First-principles data

Crystal  Symmetry  Theory  D(E) averaged from about 0.2 eV below to about 0.2 eV above E$_F$ [states/eV per atom]
Ni2Au  Fd-3m  PBEsol+SOC  1.035